Computed values

Compound	System	Theory	Remark	Si 2p binding energy shift due to initial-state effects, relative to the line averaged over the Si$_{0.5}$Ge$_{0.5}$ interior before the defect is introduced [eV]	Final-state shift ΔE$_{fin}$(Si 2p) relative to the defect-free Si$_{0.5}$Ge$_{0.5}$ interior mean [eV]
pseudomorphic Si0.5Ge0.5 on Si(001)	Si atom (bonded to 2 Si at 2.33 to 2.36 Å and 2 Ge at 2.39 to 2.43 Å; 3.9 Å from the defect's centre; 4.9 Å into the Si0.5Ge0.5 from the interface) at a Si vacancy (charge -1; spin moment 1 μB; 7.7 Å into the Si0.5Ge0.5 from the interface) in a stack	PBEsol ΔSCF on HSE06 geometries	atoms' shifts narrowly missed their lab check; one small model of the interface; the frozen core made Si's shifts 12% too large in test molecules	-0.26	-0.09